Computed values

L12 CoPt3, Rh_{Co}, 1/8 substitution | SOGGA (remark: doubtful: it includes the strain energy of another functional's geometry) | energy of substitution 0.07 eV
CsCl-type IrAl, Cr_{Al}, 1/16 substitution | SevenNet-0 (machine-learned potential) | energy of substitution 1.58 eV
MgCdSi2P4 (space group I-4, tetragonal), Sb_{Cd}, 1/4 substitution | PBEsol (remark: doubtful) | energy of substitution 2.26 eV
Ca2BiSbO6 (space group R-3), As substituting for Sb, 1 in 4 | r2SCAN | energy of substitution 1.27 eV
Hg2GeSiP4 (space group I-4, tetragonal), C_{P}, 1/20 substitution | PET-MAD-S 1.6 (machine-learned potential) | energy of substitution 2.15 eV
TaNbC2 (space group P-6m2, hexagonal), Si_{C} (next to 3 Nb and 2 Ta), 1/16 substitution | vdW-DF-cx (remark: doubtful: it includes the strain energy of another functional's geometry) | energy of substitution 3.17 eV
URuSi (space group Pnma, orthorhombic), Lu_{U}, 1/8 substitution | PBEsol (remark: doubtful: the cells may be in different spin or electronic states, so their differences needn't come from the stated change) | energy of substitution -0.72 eV
α-quartz SiO2 (space group P3221), Sn substituting for Si, 1 in 9 | PBEsol | energy of substitution 4.79 eV